With r2SCAN, we obtain for Ca2LaAg2 in P4/mbm a distance between nearest silver atoms of 2.81 Å, a NN La–Ag separation of 3.17 Å and a NN Ca–Ag separation of 3.28 Å.
With r2SCAN, we obtain for Rh2Ga5 in C2/c a volume-normalized absorption cross section of a small nanosphere in water (400–700 nm) of 11 μm²/μm³ and a volume-normalized absorption cross section of a small nanosphere in water (700–1350 nm) of 3.1 μm²/μm³.
Calculations on BaMgZn2Si2 in P-3m1 with r2SCAN yield a mean Bader charge on barium atoms of 1.20 e, a mean Bader charge on magnesium atoms of 1.61 e, a mean Bader charge on zinc atoms of -0.26 e and a mean Bader charge on silicon atoms of -1.15 e.
With r2SCAN+rVV10, we obtain for C11H11NO5Zn in P21 an in-plane conduction-band effective mass of 14 m_e, a density of states effective mass for electrons of 16 m_e, a CB effective density of states at 300 K of 1.5e+21 per cm³, an energy separation to the next conduction band of 0.00 eV, a valence-band hole effective mass of 10 m_e and an in-plane hole mass of 7.8 m_e.
With r2SCAN + SOC, we obtain for orthorhombic Hg4As2O7 in Pnma, no. 62 a spin splitting ΔE_VB of 0.00 meV, a valence-band spin-splitting strength α_v of 0.00 eV Å, a conduction-band spin splitting of 0.00 meV and a spin-splitting coefficient α_CB of 0.00 eV Å.
With r2SCAN, we obtain for monoclinic Hf2Ni3Cu2 in C2/m, no. 12 a real part of the dielectric function at 633 nm of -5.2 and an Im(ε) at 633 nm of 18.
With r2SCAN + SOC, we obtain for rhombohedral PbIn2Br6 in R3, no. 146 a spin splitting ΔE_VB of 17 meV, a conduction-band spin splitting of 47 meV and a spin-splitting coefficient α_CB of 0.33 eV Å.
Calculations on orthorhombic Ti3Si in Pmmn, no. 59 with r2SCAN yield a bulk modulus B_0 of 143 GPa.